{"compound": "Ag₃SF₂", "space_group": "Immm, orthorhombic", "method": "r2SCAN", "remark": "metallic, and in good metals electrons carry most of the heat", "electronic thermal conductivity by Wiedemann Franz at 300 K [W/(m K)]": 9.5, "bulk over shear modulus": 8.76, "longitudinal sound speed [km/s]": 3.59, "transverse sound speed [km/s]": 1.13, "mean sound speed [km/s]": 1.29, "Debye temperature [K]": 152, "minimum lattice thermal conductivity [W/(m K)]": 0.51}